Simulation summary

Formula & Symmetry & System & Theory & Remark & Result \\
\hline
marcasite FeS$_{2}$ & #58 & -1.5% biaxial strain in the (001) plane & DFT-LDA & doubtful & electron effective mass 1.42 m_e \\
TaNb3C4 & C2/m & - & MACE-MPA-0 (machine-learned potential) & - & shear modulus (Hill average) 188.2 GPa; Young's modulus (Hill average) 478.0 GPa \\